Ge4 Ir1 (P3₁21), Ag-for-Ir substitution (Ag_Ir), sublattice concentration 1/6 | DFT-PBEsol | density of states within about 0.4 eV of the Fermi energy 0.251 states/eV per atom
As1 Cu1 S1 Si1(112̄0) slab (R3m), film thickness 7.5 Å | DFT-PBEsol | surface energy γ 0.6 J/m^2